Computed values

crystal & symmetry & system & theory & remark & formation enthalpy [eV] \\
\hline
Mg2Rh3In & Cmmm & neutral In vacancy, 54-atom cell, from the pure elements & HSE06 hybrid DFT & doubtful: it includes the strain energy of another functional's geometry & 4.51 \\
Al4NP2As & Cm & neutral P vacancy (site 2 of 2), 32-atom cell, from the pure elements & HSE06 hybrid DFT & doubtful: it includes the strain energy of another functional's geometry & 3.79 \\
HfZr3N2 & P-3m1 & neutral N vacancy (next to 2 Hf and 4 Zr), 36-atom cell, from the pure elements & r2SCAN meta-GGA & - & 4.12 \\
Pb5Sn2Se7 & P-1 & neutral Pb-on-Se antisite (next to 4 Pb and 2 Sn), 28-atom cell, from the pure elements & optB88-vdW & doubtful: it includes the strain energy of another functional's geometry & 3.05 \\
Zr3CuAl3Ge2 & P-62m, #189 & neutral vacant aluminum site (VAl), vs. pure elements, 27 atoms/cell & DFT-LDA & doubtful: it includes the strain energy of another functional's geometry & 2.20 \\
Zr4C3Si & P63/mmc, #194 & neutral carbon self-interstitial (C_i), vs. pure elements, 64 atoms/cell & r²SCAN+D3(BJ)-ATM & doubtful & 0.77 \\
Cu2HgBr3I & Cm, #8 & neutral vacant bromine site (VBr) (site 1 of 2), vs. pure elements, 35 atoms/cell & PET-OMat-S (machine-learned potential) & - & 1.28 \\
SnGe3SeTe3 & Cm, #8 & neutral vacant tellurium site (VTe) (next to 4 Ge and 2 Sn), vs. pure elements, 48 atoms/cell & LAK & doubtful: it includes the strain energy of another functional's geometry & 1.57 \\
MgCdS2 & P3m1, #156 & neutral vacant magnesium site (VMg) (site 1 of 3), vs. pure elements, 48 atoms/cell & DFT (PBEsol) & - & 5.96 \\
CaZn4Si3 & P4/mmm, #123 & neutral silicon self-interstitial (Si_i), vs. pure elements, 32 atoms/cell & MACE-MPA-0 (machine-learned potential) & - & 2.37 \\
GaAlAs2 & Pm, #6 & neutral vacant arsenic site (VAs) (site 6 of 6), vs. pure elements, 48 atoms/cell & DFT (PBEsol) & - & 3.40 \\
La2PTe & R-3m, #166 & neutral vacant phosphorus site (VP), vs. pure elements, 28 atoms/cell & PET-OMAD-S (machine-learned potential) & - & 3.06 \\